According to HSE06, S_Si in 4H-carborundum (most stable geometry for each charge state) (remark: not checked against measurements) has a lowest principal value of the force dipole tensor at defect charge q = 0 (positive when it dilates the crystal) of -2.4 eV, an intermediate eigenvalue of the elastic dipole tensor in charge state 0 (positive for lattice expansion) of 1.1 eV and a highest principal component of the elastic dipole tensor, P_max (charge state 0, positive for expansion of the host) of 17.3 eV.

According to ωB97X-D3(BJ), gaseous AlMe2Ph⁺ (doublet, cation of: dimethyl(phenyl)aluminium) has a Hirshfeld atomic charge of Al of 0.67 e, a Hirshfeld fragment charge per coordinated methyl group of -0.10 e, a Hirshfeld charge on the phenyl ligand of 0.53 e, a Hirshfeld spin density on Al of 0.07, a sum of Hirshfeld atomic spin populations within each CH3 ligand of 0.02 and a Hirshfeld spin population on the phenyl ligand of 0.90.

According to r2SCAN+rVV10 on rescaled rev-vdW-DF2 geometries, bromine replacing one cobalt atom in the outermost layer of the (110) surface of CoSi2 terminated by cobalt and silicon (relaxed Br position: off-site) (remark: the same calculation in rev-vdW-DF2 missed its lab check on pure metals) has an E_sub (Br from HBr(g) − ½ H2(g), Co to FM bulk Co) of -0.14 eV and an energy of the impurity at this site relative to the same kind of site 3.8 Å deep (negative means more stable here) of -4.44 eV.

According to rev-vdW-DF2, CH3CH(a) → CH3(a) + CH(a) on the iridium (211) surface has a r‡(C–C), breaking bond of 1.94 Å, a TS imaginary mode frequency with a frozen slab (absolute value) of 384 cm^-1, a Q_ads^TS (Bader, net) of -0.18 e and an E_ZPE(TS) − E_ZPE(IS) of -0.07 eV.

According to HISS + one-dimensional multiphonon theory with HSE06 coupling, Hg on Hf's site in monoclinic HfO2 (P21/c) (net spin 0 μB at charge 0 and 1 μB at charge -1) (remark: a lower electronic state was found; the carrier changes its orbital on the way; one vibration describes it poorly; the host also self-traps holes; near or past the s-wave limit, so it only shows fast capture; such values missed their lab check badly, and real capture can be far faster) has a direct MPE hole capture cross section at 300 K (initial charge -1) of 4.4e-15 cm².

At the r2SCAN-D4/SMD//B3LYP-D4 with 12 explicit outer waters level, the aqueous equilibrium [Bi(H2O)8]³⁺ + C2H3O2⁻ ⇌ [Bi(C2H3O2)(H2O)6]²⁺ + 2 H2O (ligand, in any protonation state: acetate) (remark: the same calculation in ωB97M-V/SMD missed its lab check; the method's mean absolute error on like measurements is 1.9 log units; a structure keeps a stray imaginary mode) shows a log10 of the complex formation constant at 25 °C of 4.3.

According to harmonic transition-state theory on optB88-vdW//rev-vdW-DF2, the conversion of adsorbed CH3C(O)2CHC(CH2)O and adsorbed oxygen into adsorbed CH3C(O)2CHC(CH)O and adsorbed OH on Mo(110) (remark: the same calculation in rev-vdW-DF2 missed its lab check on barriers) has a log10 k_fwd (s⁻¹ per site, unit coverages) at 200 °C of -2.9, a log10 k_fwd (s⁻¹ per site, unit coverages) at 300 °C of -0.1, a log10 k_fwd (s⁻¹ per site, unit coverages) at 400 °C of 1.8 and a log10 of the backward rate constant in site⁻¹ s⁻¹ at 300 °C and unit coverages of 7.5.

At the RPBE//rev-vdW-DF2 level, PF3 adsorbed on Rh(111) with a precoverage of 4.0 CO nm⁻² (A = 1.01 nm²) (remark: the same calculation in rev-vdW-DF2 missed its lab check on clean surfaces) shows a ΔE_ads (negative for stable adsorption) of -1.11 eV and an adsorption energy relative to that on the clean surface (positive = destabilized) of 0.09 eV.

According to r2SCAN+rVV10, the reaction BuCN → C5H8N* + H* (by C-H scission, on the surface's metal atoms; BuCN = pentanenitrile) on clean TiN(100) surface (supercell area of 1.16 nm²) (remark: this method missed its lab check on barriers) has an activation energy from the adsorbed state of 1.35 eV and a TS energy relative to separated reactants of 0.30 eV.

According to HSE06 ΔSCF on r2SCAN+rVV10 geometries, a surface Al atom (bonded to 3 O, and to Cl of the adsorbate; 0.1 Å below the adsorbate-free surface's top heavy atom) beside reacted HCl (split into Cl (on Al) and H (on O)) on bare a-Al2O3 (adsorption density 0.90 nm⁻²) (remark: its lab check passed, but had no case like this; one small patch, and a learned potential made the glass; other products may be lower) has an Al 2p3/2 BE shift from the substrate signal of -0.07 eV.

At the scalar-relativistic LDA level, an isolated neutral K–Re atom pair (lowest state found, impact parameter b = 0, vs. Ecm) (remark: not checked against measurements) shows a turning-point distance for a collision energy of 300 eV of 0.839 Å, a turning-point distance for a collision energy of 1000 eV of 0.608 Å and a turning-point distance for a collision energy of 3000 eV of 0.4312 Å.

At the r2SCAN level, v_Nb in tetragonal niobium trialuminide (Al3Nb) (I4/mmm) (D0_22 structure) shows a relaxation volume in a 108-site supercell of -2.6 Å³.

According to r2SCAN with half a core hole, an O atom (neighbours Ga at 1.84 Å (which has 4 O), Zn at 1.91 Å (4 O), Zn at 1.94 Å (4 O)) in amorphous oxide with a metal composition of In:Ga:Zn = 1:1:4 (no defects, quench #4, broadening = 1 eV, energy calibrated to expt. ZnO peak) (remark: such values missed their lab check; a learned potential made the glass) has an E_onset (O K-edge, σ = 0.25 Mb) of 532.06 eV, a center of gravity of the O K-edge absorption from 528 to 548 eV of 538.94 eV, an E_peak (O K-edge XAS, peak 1 of 2) of 537.1 eV and an O K-edge XAS peak position (peak 2 of 2) of 543.5 eV.

At the r2SCAN+rVV10 level, 2H-WS2 (P63/mmc) with a substitutional N_S density of 5.7×10²⁰ cm⁻³ (1.56% of the S sublattice) (charge-neutral periodic doped supercell of the layered bulk, at the pristine r2SCAN+rVV10 lattice parameters) (remark: not checked against measurements) shows an average linear lattice strain if the cell were allowed to relax of -0.184 %, a c-axis lattice strain upon cell relaxation of -0.423 %, a relative linear expansion perpendicular to c expected on cell optimization of -0.064 %, a lattice strain Δa/a0 normalised by the number of dopant atoms per unit volume of -3.20 Å³ and a calculated lattice-strain component of ΔEg upon doping of -0.021 eV.

At the ωB97M-V/SMD//B3LYP-D4 level, SiF3–CH3 + NH2O⁻(aq) (Si–C cleavage, low-k SiCOH cluster model) (3 added explicit waters, c(etchant) = 1 mol/L, along the associative path) (remark: this method missed its lab check; the change with temperature is unreliable) shows a Gibbs free energy barrier at 80 °C (largest rise from the reactants or any preceding minimum) of 125.7 kJ/mol and a log10 of the reaction rate per bond in 1/s from the Eyring equation at 80 °C with 1 M etchant of -5.7.

At the PBEsol level, a 2-atom W cluster on the bare (001) surface of tetragonal, β-Mo2N-type W2N (lowest in energy among the flat-lying isomers) (remark: the surface is metastable, as it has a lower form) shows a minimum W–W distance within the cluster of 2.53 Å, a nearest-neighbour distance to surface N of 1.97 Å, a Σq_Bader over the cluster atoms of 0.05 e, a Σm_Hirshfeld over the cluster atoms (spin only) of 0.6 Bohr magnetons and an adhesion energy of the cluster to the support, without cluster relaxation energy (positive = attractive) of 10.10 eV.

According to optB88-vdW//rev-vdW-DF2, conversion of the ring substituent C(CH)(CH2) to C(C)(CH2) in adsorbed cyclo[C(C(CH)(CH2))CCHC(CH2)CHCH], with release of H* onto Ru(10-15) (remark: not checked against measurements) has a reaction energy relative to isolated adsorbed species, without coadsorbate interactions of -0.16 eV.

At the r2SCAN level, vacancy-assisted diffusion of substitutional Be on In sites in bixbyite diindium trioxide (Ia-3) (path: the lowest for long-range travel, charge -4) (remark: the pair may not be bound; a rival form or path lies close; not checked against measurements) shows a volume of migration, defined as +∂Em/∂p of 0.9 Å³, a dE_m/dε for in-plane biaxial strain, (001) plane (ε > 0 in tension, min. over orientations) of -68 meV/%, a highest slope of migration energy vs. tensile biaxial strain in the (001) plane among hop orientations of 102 meV/%, a lower limit over orientations of the slope of hopping barrier versus tensile strain, uniaxial loading along [110] of -83 meV/% and an upper limit over orientations of the slope of hopping barrier versus tensile strain, uniaxial loading along [110] of 43 meV/%.

At the r2SCAN+rVV10 level, a free-standing fluorite-type CeO2 (Fm-3m) nanosheet with (100) faces and 8 cation layers (clean surface) (remark: not checked against measurements) shows a mean Bader charge of the cations in cation layer 1, counted inward from the surface and averaged over the two faces of 2.32 e, a mean Bader charge of the cations in cation layer 2, counted inward from the surface and averaged over the two faces of 2.38 e, a mean Bader charge of the cations in cation layer 3, counted inward from the surface and averaged over the two faces of 2.38 e and a mean Bader charge of the cations in cation layer 4, counted inward from the surface and averaged over the two faces of 2.38 e.

According to RPBE on rescaled rev-vdW-DF2 geometries, a single substitutional Ge impurity in the surface plane of Pt(111) (remark: the same calculation in rev-vdW-DF2 missed its lab check on pure metals) has a formation energy of substitutional Ge on the Pt site (referenced to the elemental solids) of -1.26 eV and an energy of the impurity at this site relative to the same kind of site 4.6 Å deep (negative means more stable here) of -0.42 eV.

At the HSE06 (partly with r2SCAN force constants) + T-matrix and Boltzmann transport level, Co_Al in wurtzite aluminium nitride (defect density 1e20 cm-3, -1 charge state, 3 unpaired spins, electron-phonon scattering not included) (remark: the same calculation in r2SCAN missed its lab check on dopants that give free carriers; the defect's scattering is probably a little low; leaves out scattering by the defect's spin or reorientation) shows a mode-averaged phonon-defect scattering rate at ν = 2 THz of 0.39 ns⁻¹, a mode-averaged phonon-defect scattering rate at ν = 3 THz of 3.3 ns⁻¹, a mode-averaged phonon-defect scattering rate at ν = 4 THz of 30 ns⁻¹, a mode-averaged phonon-defect scattering rate at ν = 6 THz of 160 ns⁻¹, a mode-averaged phonon-defect scattering rate at ν = 8 THz of 79 ns⁻¹ and a mode-averaged phonon-defect scattering rate at ν = 12 THz of 89 ns⁻¹.

At the r2SCAN level, Al_Ga+F near the a-SiO2/a-InGaZnO4 interface (model 2) (distance from interface 1 into the amorphous InGaZnO4: 2.3 Å) (remark: one site in one model; includes a wider rearrangement of the stack; its depth differs with its charge; not checked against measurements) shows a fluorine binding energy (positive when bound, relative to the free atom) for EF at the top of the valence band of amorphous InGaZnO4 of 2.64 eV.

At the ωB97M(2)//PBE0-D3(BJ) level, the gas-phase reaction Be(OMe)2 → BeH(OMe) + HCHO (remark: not checked against measurements) shows an enthalpy of activation at 298 K (one step) of 217.3 kJ/mol.

At the PBE0-D3(BJ) level, the gas-phase reaction PtBr3 → PtBr2 + Br shows a R(Pt-Br_LG) in the reactant, LG = leaving group of 2.322 Å, a Σ(Wiberg-Mayer bond orders) to the leaving ligand of 0.75, a relaxed force constant of the cleaved bond, before cleavage of 244 N/m, a Bader fragment charge of the leaving ligand before dissociation of -0.21 e and an unrelaxed electronic dissociation energy of 272 kJ/mol.

At the r2SCAN level, v_Zr in m-zirconium(IV) oxide (spin state with total moment 1 μB for defect charge -1 and 0 μB for defect charge -2, metastable form of the defect at charge -1) (remark: one charge is never the lowest (negative U); such barriers missed their lab check, and real ones can be far lower) shows a height of the crossing point above the initial-state minimum in the configuration coordinate diagram, electron capture at q = -1 of 0.62 eV.

At the CCSD(T)//PBE0-D3(BJ) level, the gas-phase reaction SeCl2 + NH3 → SeCl(NH2) + HCl (remark: not checked against measurements; the barrier from the reactants' complex may be much higher) shows a ΔH‡ (298 K), one step, relative to separated reactants of 14.0 kJ/mol.

According to ωB97M-V/SMD//B3LYP-D4, the aqueous cleavage of the Si-Si bond of Si(AsH2)(SiH3)(OH)-SiH3 (a cluster model of silicon with arsenic) by OH⁻ (3 added explicit waters, c(etchant) = 1 mol/L, along the associative path) (remark: this method missed its lab check) has an electronic energy of the product complex relative to the isolated reactants of -163.3 kJ/mol.

According to HSE06, regular Zn–O bond near the interface between amorphous InGaZn4O7 and amorphous HfO2 on top of it (1.9 Å into the amorphous InGaZn4O7 from interface 2, total charge 0, reaction: among the atoms of Zn-O + HF, a step that breaks Zn-O, Zn-F, O-Hf, Hf-O and O-H and forms Zn-F, O-Hf, O-H and Hf-O) (remark: one path at one site in one model; may include a change elsewhere in the stack; not checked against measurements) has a ΔEIS vs. neutral site + HF(g) of -0.95 eV and a formation energy of the final state from the neutral site and gas-phase HF of -0.56 eV.

At the r2SCAN+rVV10 level, tris(N,N'-diisopropylformamidinato)yttrium adsorbed on α-cristobalite SiO2(101) with 4.9 single silanols per nm² (coverage 0.61 × 10¹⁴ cm⁻², molecular state) (remark: this method missed its lab check) shows a binding energy to the surface (negative if bound) of -1.21 eV.

At the DD-PBE0 on HSE06 geometries level, a vacancy of Zr in ZrSiO4 (I41/amd) (charge -3, spin 1/2, about Cs symmetry, nucleus: Zr with 8 O at 2.13 to 2.28 Å, 4.59 Å from the atom with the most spin) (remark: this charge is never the stable one; the state is in doubt; the isotropic part is numerically unsure by about 3 MHz; the isotropic part lacks core polarization) shows a ⁹¹Zr isotropic hyperfine coupling constant of 0.90 MHz.

According to HSE06, an O vacancy with one H inside, in amorphous GaZnO (cation ratio Ga:Zn = 1:5) (3-site average, local environment 2 Ga + 1 Zn) (remark: a learned potential made the glass; not checked against measurements; leaves out levels buried in the valence band; some of its traps are shallow in r2SCAN, and may ionise in a larger cell) has a filled Kohn-Sham defect level relative to the conduction band minimum, charge -1 of -1.24 eV.

At the PBEsol (partly with r2SCAN force constants) + T-matrix and Boltzmann transport level, La on Ga's site in ZnInGaO4 (R3m) (ordered model, neutral, averaged over directions) (remark: the same calculation in r2SCAN missed its lab check; the real, disordered material conducts heat much less well) shows a lattice contribution to the thermal conductivity at 300 K with 1 × 10¹⁷ defects per cm³ of 23.2 W/(m K), a κL at 300 K with 1 × 10¹⁸ defects/cm³ of 23.1 W/(m K), a lattice thermal conductivity at 300 K for a defect concentration of 1 × 10¹⁹ cm⁻³ of 21.9 W/(m K), a lattice contribution to the thermal conductivity at 300 K with 1 × 10²⁰ defects per cm³ of 17.5 W/(m K) and a κL at 300 K with 1 × 10²¹ defects/cm³ of 10.2 W/(m K).